DFT results

When the O interstitial at the SiO2/Si0.75Ge0.25(110) interface (Si0.75Ge0.25 strained to Si) (3.3 Å into the amorphous SiO2 from interface 1, bonded to 2 Si at charge 0, bonded to 2 Si at charge -2) is calculated with TASK (remark: one site in one model; one charge is only metastable; its rebonding leaves an atom further out short of a bond; not converged with the cell's size; the same calculation in HSE06 missed its lab check), the E_t − E_v (-1/-2), Si0.75Ge0.25 is 0.87 eV. When Ni on Si's site near the interface of pseudomorphic Si0.75Ge0.25 on Si(001) (2.1 Å into the Si0.75Ge0.25 from interface 1, at a site bonded to 4 Si) is calculated with TASK (remark: one site in one model; one charge is only metastable), the E_t − E_v (+1/0), Si0.75Ge0.25 is -0.18 eV.